Simulation summary

According to DFT-r2SCAN, orthorhombic CuAgO [Cmme] (remark: doubtful: the cell and its end members may not have kept one structure) has an energy of mixing from Cu2O and Ag2O in the Pn-3m structure of -33.27 meV/atom.